Simulation summary

cobalt on Al sites in the RuAl(110) / Si-terminated 3C-SiC(111) coincidence interface (A = 1.64 nm² per solute, coincidence lattice of 13:20 surface meshes, azimuthal rotation 16.1°, SiC strained by 0.8% and -1.3%) was studied in RPBE (remark: the same calculation in r2SCAN missed its lab check; an idealized interface, with no sites tried inside the SiC; includes a transfer of charge that parted faces wouldn't have), where its Rice-Wang change in the work of separation per solute atom (negative if embrittling) (solute on the SiC fracture surface) equals 2.00 eV.
Al at the Σ11 (113)[1-10] symmetric tilt grain boundary in fcc Au (one solute atom per 0.71 nm²) was studied in PBEsol (remark: only its sign in r2SCAN was checked against measurements; a lower, rearranged form isn't counted), where its Rice-Wang change in the work of separation per solute atom (negative if embrittling) (solute at its most stable site on either fracture surface) equals -0.10 eV.
Within PBEsol, Ta solute at the Σ9(221)[1-10] STGB in fcc Ir (1 solute atom per 0.89 nm²) (remark: only its sign in r2SCAN was checked against measurements) is found to have a Rice-Wang change in the work of separation per solute atom (negative if embrittling) (solute at its most stable site on either fracture surface) of -0.23 eV.
Within RPBE, Ni at the Cu(111)/N-terminated wurtzite AlN(000-1) coincidence interface (A = 0.72 nm² per solute, coincidence lattice of 13:9 surface meshes, azimuthal rotation 13.9°, AlN strained by -2.2% and -2.2%) (remark: the same calculation in r2SCAN missed its lab check; an idealized interface, with no sites tried inside the AlN; the cell's two interfaces act on each other across the thin layer; the conductor would break within itself first; the fracture surfaces are metastable; includes a transfer of charge that parted faces wouldn't have) is found to have a Rice-Wang change in the work of separation per solute atom (negative if embrittling) (solute on the AlN fracture surface) of -0.77 eV.
substitutional Mn on the Ni sublattice at the Σ7 (321)/[-111] STGB in CsCl-type NiAl (1 solute atom per 0.92 nm²) was studied in r2SCAN (remark: not checked against measurements), where its Rice-Wang change in the work of separation per solute atom (negative if embrittling) (solute left where the cleavage finds it) equals 0.15 eV, its change in the work of separation per area (solute left where the cleavage finds it) equals 0.03 J/m² and its free-surface segregation energy from a substitutional site in bulk NiAl (negative if bound) (solute left where the cleavage finds it) equals -0.41 eV.
Within RPBE, Cu at the Ir(111)/TiN(001) coincidence interface (A = 1.02 nm² per solute, coincidence lattice of 16:11 surface meshes, azimuthal rotation 4.3°, TiN strained by 3.6% and 0.3%) (remark: the same calculation in r2SCAN missed its lab check; an idealized interface, with no sites tried inside the TiN) is found to have a Rice-Wang change in the work of separation per solute atom (negative if embrittling) (solute on the TiN fracture surface) of 1.78 eV.
substitutional Mg on the Co site at the coincidence-site interface of Si-terminated CoSi2(111) and elemental Ru(0001) (1 solute per 0.86 nm², 7:13 surface unit cell match, twist angle 5.2°, Ru strain 2% and 2%) was studied in r2SCAN (remark: this method missed its lab check; an idealized interface, with no sites tried inside the Ru; the conductor would break within itself first), where its Rice-Wang change in the work of separation per solute atom (negative if embrittling) (solute on the CoSi2 fracture surface) equals -0.36 eV and its change in the work of separation per area (solute on the CoSi2 fracture surface) equals -0.07 J/m².
Within RPBE, interfacial Sb in the Mo(110)/Si3N4(0001) coincidence interface (beta polymorph of Si3N4) (A = 1.05 nm² per solute, coincidence lattice of 15:2 surface meshes, azimuthal rotation 19.5°, Si3N4 strained by 3.6% and 1.5%) (remark: the same calculation in r2SCAN missed its lab check; an idealized interface, with no sites tried inside the Si3N4; the fracture surfaces are metastable) is found to have a Rice-Wang change in the work of separation per solute atom (negative if embrittling) (solute on the Mo fracture surface) of -1.28 eV.
Within r2SCAN, Rh solute at the Σ5(310)[001] STGB in bcc Mo (1 solute atom per 0.78 nm²) (remark: only its sign was checked against measurements) is found to have a Rice-Wang change in the work of separation per solute atom (negative if embrittling) (solute left where the cleavage finds it) of -0.61 eV and a change in the work of separation per area (solute left where the cleavage finds it) of -0.12 J/m².
Pd at the Σ11 (113)[1-10] symmetric tilt grain boundary in fcc Rh (one solute atom per 0.84 nm²) was studied in PBEsol (remark: only its sign in r2SCAN was checked against measurements), where its Rice-Wang change in the work of separation per solute atom (negative if embrittling) (solute at its most stable site on either fracture surface) equals -0.49 eV.
W occupying Al sites at the coincidence-lattice interface of RuAl(110) against Ti-terminated TiN(111) (A = 1.64 nm² per solute, coincidence lattice of 13:21 surface meshes, azimuthal rotation 11.3°, TiN strained by 1.7% and -1.2%) was studied in RPBE (remark: the same calculation in r2SCAN missed its lab check; an idealized interface, with no sites tried inside the TiN; the conductor would break within itself first), where its Rice-Wang change in the work of separation per solute atom (negative if embrittling) (solute on the RuAl fracture surface) equals -0.20 eV.
Within r2SCAN, Cu substituting for Sc at the coincidence interface of Al3Sc(111) with Ta-terminated WC-type TaN(0001) (one solute atom per 0.87 nm², matched at 1:4 surface cells, rotated by 0°, TaN strained by -1.6% and -1.6%) (remark: this method missed its lab check; an idealized interface, with no sites tried inside the TaN; the host has moments that may be an artifact; the conductor would break within itself first) is found to have a Rice-Wang change in the work of separation per solute atom (negative if embrittling) (solute on the TaN fracture surface) of 0.55 eV and a change in the work of separation per area (solute on the TaN fracture surface) of 0.10 J/m².
Ti on Mo at the coincident-site interface of tetragonal MoSi2 (110) and bcc Ta (110) (1 solute per 1.06 nm², 3:7 surface unit cell match, twist angle 24.7°, Ta strain 1.4% and -3.1%) was studied in r2SCAN (remark: this method missed its lab check; an idealized interface, with no sites tried inside the Ta; the conductor would break within itself first), where its Rice-Wang change in the work of separation per solute atom (negative if embrittling) (solute on the Ta fracture surface) equals 1.89 eV and its change in the work of separation per area (solute on the Ta fracture surface) equals 0.29 J/m².
Cu substituting for Ni at the Σ5 (310)[001] symmetric tilt grain boundary in fluorite NiSi2 (one solute atom per 0.92 nm²) was studied in PBEsol (remark: not checked against measurements; the fracture surfaces are metastable; the cut leaves faces that lie above the crystal's plain ones), where its Rice-Wang change in the work of separation per solute atom (negative if embrittling) (solute at its most stable site on either fracture surface) equals -0.31 eV.
Al substituting for Co at the coincidence interface of B20 CoSi(001) with Ti-terminated TiN(111) (A = 1.15 nm² per solute, coincidence lattice of 6:15 surface meshes, azimuthal rotation 0°, TiN strained by 1.5% and -2.4%) was studied in PBEsol (remark: the same calculation in r2SCAN missed its lab check; an idealized interface, with no sites tried inside the TiN; the interface was relaxed in a higher electronic state; the conductor would break within itself first), where its Rice-Wang change in the work of separation per solute atom (negative if embrittling) (solute on the TiN fracture surface) equals 1.10 eV.
Within RPBE, Ti at the coincidence interface of Ir(111) with Ti(0001) (1 solute per 1.02 nm², 16:13 surface unit cell match, twist angle 13.9°, Ti strain 2.7% and 2.7%) (remark: the same calculation in r2SCAN missed its lab check; an idealized interface, with no sites tried inside the Ti; the interface's composition is only metastable; the conductor would break within itself first) is found to have a Rice-Wang change in the work of separation per solute atom (negative if embrittling) (solute on the Ti fracture surface) of 3.36 eV.